First-principles data

r2SCAN run on Ba2Sc2O5 in Pbam, Cl at an interstitial site (Cl_i) finished: change of the cell's net moment with one Cl atom added = 0.98 μB
r2SCAN+rVV10 run on Sr3In8Sn3 in Cm finished: bulk modulus = 41 GPa
HSE06+D3 run on N16PoS15F48 in Cm finished: formation energy = -0.82 eV per atom
HSE06 run on ErBiTe3 in R3m (remark: 4f levels left out) finished: calculated band gap = 1.43 eV
r2SCAN run on CsAg3Se2 in C2/m finished: electronic permittivity by r2SCAN = 7.19
r2SCAN run on BaNiIr2 in R3m finished: bulk modulus = 102 GPa
r2SCAN run on MgZnSnO4 in P4_322 finished: density = 5.64 g/cm³, energy above competing phases = -16 meV/atom, cohesive energy = 4.68 eV/atom
r2SCAN run on In24GeSi23O72 in P312 finished: calculated band gap = 3.53 eV
HSE06 run on Ba2La3Ti3NbO15 in P3c1 finished: calculated band gap = 4.34 eV
PBEsol run on ζ-Cu10Sn3 in P6_3/m finished: magnetic moment = 0.00 μB per atom
r2SCAN run on CrB-type ZrAl finished: density = 5.00 g/cm³, energy above competing phases = 22 meV/atom, cohesive energy = 5.16 eV/atom, states at Fermi level = 0.58 per eV per atom; vs experimental value: density 5.02 g/cm³ (X-ray density, Guinier X-ray diffraction)
r2SCAN run on Ga2BiAs(102) surface in I-42d (remark: on (102), next to As and Ga) finished: barrier to splitting gaseous H2 in r2SCAN = 0.966 eV, energy of H2's fragments side by side in r2SCAN = -0.06 eV, transition-state energy for splitting H2 in r2SCAN = 0.97 eV
HSE06 with spin-orbit coupling run on Cu2ZnSnSe2S2 in Fmm2 finished: excess of the least direct gap over the band gap by HSE06 with spin-orbit coupling = 0.00 eV, narrowing of HSE06's band gap by spin-orbit coupling = 0.02 eV
r2SCAN run on SrPd4Pb2 in I4/mcm finished: bulk modulus = 95 GPa
r2SCAN, against HSE06's band edges run on ZnBeSi2N4 in I-4, Co at an interstitial site (Co_i) finished: defect's donor level, below the conduction-band bottom = 0.46 eV, defect's acceptor level, above the valence-band top = 4.32 eV, defect's deepest level, from the nearer band edge = 2.11 eV
RPBE run on InAl4Sb5(100) surface in Imm2 finished: adsorption energy of H by RPBE = 0.62 eV
a search for hops corrected in HSE06 (with a learned potential, which alone relaxed some or all structures) run on alumotantite (aluminum orthotantalate), ion: Cu, by: interstitial, directions: 1 (remark: here with no correction for the supercell's size) finished: migration barrier for interstitial Cu along the easiest path, by HSE06 = 1.18 eV
r2SCAN+rVV10 run on Zn2Sn2Sb3As in C2 finished: density = 5.70 g/cm³, energy above competing phases = 11 meV/atom, cohesive energy = 2.83 eV/atom
r2SCAN run on Ba3Er2O5Br2 in I4/mmm finished: density = 6.55 g/cm³, energy above competing phases = -2 meV/atom
r2SCAN run on Y16Hf15AsO56 in R-3m finished: calculated band gap = 0.53 eV
r2SCAN+rVV10 run on GaMo4Te4Se4 in F-43m finished: elongation of the equilibrium shape = 1, flatness of the equilibrium shape = 1, share of the equilibrium shape on its main form of face = 99 %, mean surface energy of the equilibrium shape = 0.495 J/m², formation energy of a 5 nm particle = -0.438 eV per atom, sphericity of the equilibrium shape = 0.81
r2SCAN run on Ti3Bi in Cmcm, no spin finished: density = 7.91 g/cm³, cohesive energy = 4.23 eV/atom, states at Fermi level = 1.134 per eV per atom
r2SCAN run on Fe7Ni5 in Cmmm finished: volume = 11.4 Å³ per atom
r2SCAN+U run on NaGdTiO4 in Pbcm finished: formation energy = -3.25 eV per atom